InGaZnO<sub>4</sub> (amorphous, low density, 4.75 g/cm³), O atom (bonded to 1 Ga and 2 Zn; 3.41 Å from the defect) at interstitial H (charge +1; as a hydroxyl; nearest metals Ga at 2.5 Å, Ga at 2.7 Å, In at 2.8 Å, Ga at 3.3 Å and Ga at 3.9 Å); LAK on r2SCAN geometries (remark: such values missed their lab check; a learned potential made the glass; includes a lasting rearrangement of the glass); ¹⁷O quadrupolar coupling constant C_Q: 4.34 MHz